Formula  Symmetry  Functional  Result
Pd2GeSi  Pmn21  DFT (r2SCAN)  density of states N(E) averaged over approximately EF ± 0.2 eV 0.288 states/eV per atom
Pb2HfSnO6  Fm-3m  PBE0@PBE  calculated band gap Eg 4.68 eV